1. C₄Nb₃ScY [Cm]: HSE06 (remark: doubtful: it includes the strain energy of another functional's geometry) energy of mixing from Sc2Nb3C4 and Y2Nb3C4 in the C2/m structure 11.79 meV/atom